According to r2SCAN, Re1 Ti1 W1(102) (P4mm) has a surface energy per unit area of 3.3 J m⁻².
According to rev-vdW-DF2, In5 Rh2 (P63/mmc) has a formation enthalpy of -0.2 eV/atom.
At the r²SCAN+U level, LiCr(CO3)2 (R-3) shows a thermal-conductivity-weighted median phonon mean free path Λ_50 at room temperature (Boltzmann transport, r2SCAN with Hubbard U) of 23.5 nm and a relative weight of four-phonon processes in the scattering of heat-conducting phonons at room temperature (r2SCAN+U Boltzmann transport) of 13.5 %.
At the r2SCAN level, Al1 Mg2 Sc1 (P4mm) shows a density of 2.40 g/cm³, a signed distance to the hull of all other phases (positive above) of 98 meV per atom, a cohesive energy per atom of 2.90 eV/atom and a density of states at the Fermi level of 0.33 per eV per atom.
At the HSE06 level, InAlN2 (P3m1) shows a net magnetization of 0.0 μB per atom.
According to r²SCAN, with HSE06's ε∞, Ca1 Mn1 O2 (R-3m) has a total (electronic + ionic) dielectric constant of 21.
According to HSE06, AgHg2AlTe4 (I-42m) has a calculated min. direct gap of 0.97 eV.
At the r²SCAN+rVV10 level, Au2 Ca1 (Imma) shows a shear modulus μ of 17 GPa and a Young's modulus E of 49 GPa.
At the r2SCAN level, rocksalt PrN(100) shows a WF of 3.0 eV.
According to r²SCAN+rVV10, Ge1 Ni1 Sc1 (Pnma) has a bulk modulus K of 137 GPa.
According to HSE06, Br1 Ga1 Ge1 (Cmcm) has a calculated min. direct gap of 0.90 eV.
According to r2SCAN, aragonite CaCO3 (Pnma) has a maximum directional lattice thermal conductivity at room temperature from the Boltzmann transport equation with r2SCAN of 2.54 W/m·K.
At the r2SCAN level, Cu2 Nd2 Tl1 (Cmmm) (non-spin-polarized) shows a density of 8.85 g/cm³ and a density of states at the Fermi level of 0.835 per eV per atom.
At the HSE06+D3 level, In1 Te1 (I4/mcm) shows a net magnetization of 0.0 μB per atom.
At the HSE06 level, Ga1 O3 Si1 (C2/c) shows a calculated bandgap of 4.2 eV.
According to HSE06, Ba1 N8 O1 Si6 (Imm2) has a calculated bandgap of 5.6 eV.
At the r²SCAN+D4 level, kawazulite (Bi2Te2Se) shows a net magnetization of 0.0 μB per atom.
According to r2SCAN, Hf1 Mg1 N2 (I41/amd) (temperature: 750) has a maximum directional lattice thermal conductivity at 750 K from the Boltzmann transport equation with r2SCAN of 5.45 W/m·K, a r2SCAN-BTE orientationally averaged lattice thermal conductivity at 750 K in the isotopically pure limit of 5.32 W/m·K, a 4ph scattering rate Γ_4ph normalised by the total rate for heat-carrying modes at 750 K (BTE with r2SCAN force constants) of 22.78 %, a Λ at κ_cum/κ_L = 0.5 (r2SCAN phonon BTE, 750 K) of 58.7 nm, a κ_L along a at 750 K (BTE, r2SCAN) of 5.45 W/m·K and a b-axis lattice thermal conductivity at 750 K from the Boltzmann transport equation with r2SCAN of 5.45 W/m·K.
According to r²SCAN+U with independent particles and HSE06's gap, where absorption reaches 1 per μm, Mg1 Ni4 O8 (R-3m) (gap: HSE06, wavelength: 496, thickness: 200) (remark: 0.57 eV above the gap) has an optical absorption edge taken at α = 1 μm⁻¹ of 2.51 eV.
According to r2SCAN, o-TbMnO3(301) (remark: may be polar) has a surface energy per unit area of 1.3 J m⁻².
According to time-dependent r²SCAN, As2 Mg1 (C2/m) has an energy of the dominant peak in the electron energy-loss spectrum from time-dependent DFT of 17.1 eV.
According to r2SCAN, B1 Ca2 F1 N2(110) (Pnma) has a surface energy per unit area of 0.9 J m⁻².
At the HSE06 level, ordered In1.75Ga0.25O3 (C2/c) shows a volume of 13 Å³/atom.
According to r2SCAN, Fe7 Ir1 (Im-3m) has an absorption length at 30.4 nm (TDDFT) of 16.0 nm, an absorption length at 58.4 nm (TDDFT) of 6.5 nm, a TD-DFT reflectivity R at λ = 30.4 nm of 1.12 % and a TD-DFT reflectivity R at λ = 58.4 nm of 15.8 %.